Computed values

Compound, Space group, Theory, Total magnetic moment per atom [μB/atom]
SnSe2, "P21/c, No. 14", r2SCAN+rVV10, 0.00